Simulation summary

Within MACE-MPA-0 (machine-learned potential), Co₄B₃ in C2/c, #15 (+3% (100) biaxial strain) is found to have a volume of 8.6 Å3/atom.

Within DFT-r2SCAN, ZrWSn₂S₈ in C2/m, #12 is found to have a cell parameter a of 12.67 Å, a lattice constant b of 7.440 Å, a c-axis length of 7.149 Å, a D_calc of 4.525 g/cc, an average nearest-neighbor distance of 2.482 Å and a conventional-cell β of 123.1 °.